Computed values

PBEsol ΔSCF on r²SCAN+rVV10 geometries predicts that a surface Zn atom (bonded to 4 O; 1.3 Å below the adsorbate-free surface's top heavy atom) beside intact adsorbed iPrOH on hydroxylated wurtzite ZnO(0001), with 5.6 bridging OH per nm² (coverage 0.92 per nm²) (remark: the slab has an unscreened polarization field; the slab's own field lowers the top's lines by roughly 0.2 eV against the substrate's; at best metastable, as a reacted form is lower; a bond of the surface opens) has a Zn 2p3/2 core-level shift with respect to the substrate line of 0.57 eV.
HSE06 ΔSCF on r²SCAN+rVV10 geometries gives a surface Zn atom (bonded to 3 S, and to S of the adsorbate; 2.1 Å below the adsorbate-free surface's top heavy atom) beside reacted EtSH (bonded to the surface, from which H2S came loose) on zinc-blende ZnS(110), with one H2S for each top Zn, a third of them split into SH and H (coverage 0.82 per nm²) (remark: its lab check passed, but had no case like this; the surface is metastable, as it has a lower form; other products may be lower) a Zn 2p3/2 core-level shift with respect to the substrate line of -0.07 eV.